cubic SnSi3Ge4 in P-43m, cubic by PET-OMat-S (machine-learned potential) => transverse speed of sound in a polycrystal 3.181 km/s, elastic Debye temperature 364.6 K
trigonal Sc3Y2InAl3N9 in P31m, trigonal by PET-OMAD-S (machine-learned potential) => transverse speed of sound in a polycrystal 4.871 km/s, elastic Debye temperature 722.8 K
orthorhombic In6P4SbAs in C222, orthorhombic by GFN1-xTB (tight binding) => transverse speed of sound in a polycrystal 1.777 km/s, elastic Debye temperature 196.9 K
rhombohedral Cd3ZnTeS3 in R3m, rhombohedral by PET-MAD-S 1.6+D3(BJ) (machine-learned potential) => transverse speed of sound in a polycrystal 1.889 km/s, elastic Debye temperature 214.9 K